- NiNbB2 (space group Pnma, #62), DFT-r2SCAN optimised structure, b0 < a0 < c0: r2SCAN ρ₀λ product along a (constant mean free path approximation) 15.2 ×10⁻¹⁶ Ω m², ρ₀λ product along b (constant mean free path approximation) 20.7 ×10⁻¹⁶ Ω m², ρ₀λ product along c (constant mean free path approximation) 47.9 ×10⁻¹⁶ Ω m², resistivity-mean free path product ρλ in the constant-λ approximation (from the orientationally averaged conductivity) 22.2 ×10⁻¹⁶ Ω m²
- Pd2B (space group Pnnm, #58): PBEsol (remark: not checked against measurements) ρ₀λ product along a (constant mean free path approximation) 12.8 ×10⁻¹⁶ Ω m², ρ₀λ product along b (constant mean free path approximation) 7.63 ×10⁻¹⁶ Ω m², ρ₀λ product along c (constant mean free path approximation) 22.7 ×10⁻¹⁶ Ω m², directionally averaged resistivity–mean free path product, constant-λ approximation 11.8 ×10⁻¹⁶ Ω m²
- SrCuP (space group P63/mmc), r2SCAN structure: PBEsol (remark: it has a gap, or nearly one, in some functional, so may be no metal) ρ₀λ product along a (constant mean free path approximation) 87.9 ×10⁻¹⁶ Ω m², ρ₀λ product along c (constant mean free path approximation) 284 ×10⁻¹⁶ Ω m², resistivity-mean free path product ρλ in the constant-λ approximation (from the orientationally averaged conductivity) 114 ×10⁻¹⁶ Ω m²
- AlY3C3 (space group Pmma, #51), DFT-r2SCAN optimised structure, b0 < a0 < c0: LAK (remark: without dispersion, so weakly bound layers or chains may lie too far apart) ρ₀λ product along a (constant mean free path approximation) 20.4 ×10⁻¹⁶ Ω m², ρ₀λ product along b (constant mean free path approximation) 20.4 ×10⁻¹⁶ Ω m², ρ₀λ product along c (constant mean free path approximation) 43.7 ×10⁻¹⁶ Ω m², resistivity-mean free path product ρλ in the constant-λ approximation (from the orientationally averaged conductivity) 24.8 ×10⁻¹⁶ Ω m²